First-principles data

PET-OMat-S (machine-learned potential) predicts that Ti3TaMn4 (space group Fmmm, No. 69) has a shear modulus (Hill average) of 65.79 GPa, a Young's modulus (Hill average) of 176.1 GPa, a highest zone-centre vibration of the computed cell of 284.3 cm⁻¹, an energy relative to the Pmmm order of -3.623 meV/atom, a Poisson's ratio (Hill average) of 0.338 and a longitudinal speed of sound in a polycrystal of 5.682 km/s.